According to PET-OMat-S (machine-learned potential), Cu3Pt2 (R-3m, #166) (+2% equibiaxial strain in (11-20), other strain components zero) has an energy relative to the unstrained structure of 12.90 meV/atom and a mean biaxial stress (tension positive) of 7.174 GPa.
At the rigid-ion Morse (force field) level, SnSiO4 (Cmmm, #65) (-1.5% equibiaxial strain in (001)) shows an energy relative to the unstrained structure of 7.144 meV/atom and a mean biaxial stress (tension positive) of -7.700 GPa.
At the DFT (r2SCAN) level, CuKH3 (I4/mcm, #140) (uniaxial strain ε = -1.2% along [110]) (remark: doubtful: the cells may differ in a second way, such as a distortion that only some of them made, so their differences needn't come from the stated change) shows an energy relative to the unstrained structure of -1.942 meV/atom and a uniaxial stress (+ tensile, − compressive) of 0.550 GPa.
According to DFT (PBE), a 2D form of SnGeSb4Te8 (uniaxial strain εyy = -1.6%, y in-plane and ⊥ shortest lattice vector) has an energy relative to the unstrained structure of 1.416 meV/atom and a 2D uniaxial stress σ (positive in tension) of -1.211 N/m.
According to DFT (PBEsol), GaB12C2 (R-3m, #166) (uniaxial strain ε = +2.4% along [0001]) has an energy relative to the unstrained structure of 5.838 meV/atom and a uniaxial stress (+ tensile, − compressive) of 10.29 GPa.
At the DFT (PBEsol) level, ZnHgSSe (Pmm2) (+3% biaxial strain in the (001) plane) shows an energy relative to the unstrained structure of 7.459 meV/atom and a mean biaxial stress (tension positive) of 1.667 GPa.
According to MACE-MPA-0 (machine-learned potential), Si2P2O (Cmc21) (+2% biaxial strain in the (001) plane, other dimensions held) has an energy relative to the unstrained structure of 6.043 meV/atom and a mean biaxial stress (tension positive) of 2.384 GPa.
According to DFT (PBEsol), Na3As (Fm-3m) (-1% uniaxial strain along [110]) has an energy relative to the unstrained structure of 0.343 meV/atom and a uniaxial stress (+ tensile, − compressive) of -0.298 GPa.
At the SevenNet-0 (machine-learned potential) level, GaPN2O (Cm, #8) (+3% equibiaxial strain in (001), other strain components zero) shows an energy relative to the unstrained structure of 21.70 meV/atom and a mean biaxial stress (tension positive) of 8.709 GPa.
According to DFT (PBEsol), AlGa3O6 (Cm, #8) (uniaxial strain ε = -2% along [001]) has an energy relative to the unstrained structure of 3.110 meV/atom and a uniaxial stress (+ tensile, − compressive) of -4.655 GPa.
At the DFT (PBE) level, YScInAlO6 (R3) (+3% uniaxial strain along [1-100], other dimensions held) shows an energy relative to the unstrained structure of 8.992 meV/atom and a uniaxial stress (+ tensile, − compressive) of 8.104 GPa.
At the DFT (r2SCAN) level, a sheet of BiSbSe3 (+1.2% biaxial strain in its plane) shows an energy relative to the unstrained structure of 2.185 meV/atom and an average in-plane stress σ2D (+ tensile, − compressive) of 1.066 N/m.
At the CHGNet 0.3.0+D3(BJ) (machine-learned potential) level, Zn4RbAs3 (P4/mmm, #123) (uniaxial strain ε = +1.6% along [110]) shows an energy relative to the unstrained structure of 0.340 meV/atom and a uniaxial stress (+ tensile, − compressive) of 0.285 GPa.
At the DFT-LDA level, spinel cadmium aluminate (Fd-3m, #227) (uniaxial strain ε = -1.6% along [001]) shows an energy relative to the unstrained structure of 0.921 meV/atom and a uniaxial stress (+ tensile, − compressive) of -1.776 GPa.
At the PET-OMAD-S (machine-learned potential) level, Zn3S2Te (P3m1, #156) (+2% equibiaxial strain in (0001), other strain components zero) shows an energy relative to the unstrained structure of 7.883 meV/atom and a mean biaxial stress (tension positive) of 2.741 GPa.
At the PET-OMat-S (machine-learned potential) level, NiPdPtFe (Pmmm, #47) (+1.5% equibiaxial strain in (010)) shows an energy relative to the unstrained structure of 4.028 meV/atom and a mean biaxial stress (tension positive) of 3.079 GPa.